Relaxed structures from a DFT study of these cases:
- Ga in place of one Ti atom in the top plane of the Ti(0001) surface
- Ga in place of one Ti atom 2.2 Å below the Ti(0001) surface
- Ga in place of one Ti atom 4.5 Å below the Ti(0001) surface

They can include metastable forms, forms that only their symmetry keeps from distorting, and reference structures, such as a clean host or a free molecule. Many lattices were held, and may come from another functional. Learned potentials proposed many of the starting structures, and made any amorphous part.

A slab (1 Ga and 41 Ti atoms), relaxed in rev-vdW-DF2 with the first 14 atoms held:
42
Lattice="7.7096 0 0 -3.8548 6.6767 0 0 0 25" pbc="T T F"
Ti 6.058 0.318 5.5
Ti 1.101 1.272 5.5
Ti 3.855 2.225 5.5
Ti -1.101 3.179 5.5
Ti 1.652 4.133 5.5
Ti 4.405 5.087 5.5
Ti -0.551 6.041 5.5
Ti 4.406 0.636 7.805
Ti -0.551 1.59 7.805
Ti 2.203 2.543 7.805
Ti 4.956 3.497 7.805
Ti 0 4.451 7.805
Ti 2.753 5.405 7.805
Ti -2.203 6.359 7.805
Ti 3.844 2.217 10.137
Ti 1.65 4.147 10.137
Ti 4.418 5.082 10.136
Ti -0.55 6.041 10.15
Ti 6.056 0.335 10.157
Ti 1.088 1.261 10.157
Ti -1.084 3.172 10.157
Ti 4.367 0.62 12.43
Ti 2.182 2.585 12.408
Ti 4.93 3.457 12.407
Ti 0.007 4.492 12.43
Ti 2.802 5.401 12.407
Ti -2.17 6.332 12.429
Ti -0.55 1.589 12.455
Ga -0.55 6.04 14.677
Ti 6.018 0.256 14.771
Ti 1.176 1.265 14.771
Ti 3.846 2.195 14.806
Ti -1.133 3.243 14.772
Ti 1.63 4.157 14.804
Ti 4.438 5.092 14.805
Ti -0.55 1.587 16.834
Ti 4.35 0.538 16.913
Ti -0.056 4.546 16.915
Ti -2.092 6.357 16.914
Ti 2.183 2.569 16.968
Ti 4.945 3.466 16.97
Ti 2.786 5.406 16.968

A slab (1 Ga and 41 Ti atoms), relaxed in rev-vdW-DF2 with the first 14 atoms held:
42
Lattice="7.7096 0 0 -3.8548 6.6767 0 0 0 25" pbc="T T F"
Ti 6.058 0.318 5.5
Ti 1.101 1.272 5.5
Ti 3.855 2.225 5.5
Ti -1.101 3.179 5.5
Ti 1.652 4.133 5.5
Ti 4.405 5.087 5.5
Ti -0.551 6.041 5.5
Ti 4.406 0.636 7.805
Ti -0.551 1.59 7.805
Ti 2.203 2.543 7.805
Ti 4.956 3.497 7.805
Ti 0 4.451 7.805
Ti 2.753 5.405 7.805
Ti -2.203 6.359 7.805
Ti 3.798 2.225 10.127
Ti 1.68 4.182 10.127
Ti 4.434 5.037 10.126
Ti -0.551 6.04 10.119
Ti 6.104 0.346 10.162
Ti 1.052 1.298 10.163
Ti -1.101 3.123 10.163
Ti 4.39 0.658 12.39
Ti 2.127 2.577 12.431
Ti 4.963 3.414 12.433
Ti 0.027 4.451 12.39
Ti 2.82 5.451 12.432
Ti -2.217 6.333 12.39
Ga -0.551 1.589 12.461
Ti 5.982 0.483 14.752
Ti 0.993 1.123 14.753
Ti 3.744 2.189 14.755
Ti -0.923 3.158 14.754
Ti 1.674 4.245 14.755
Ti 4.489 5.008 14.756
Ti -0.553 6.039 14.759
Ti 2.087 2.557 16.827
Ti 4.998 3.39 16.829
Ti 2.819 5.493 16.828
Ti 4.379 0.645 16.948
Ti -0.552 1.586 17.017
Ti 0.02 4.464 16.95
Ti -2.202 6.328 16.951
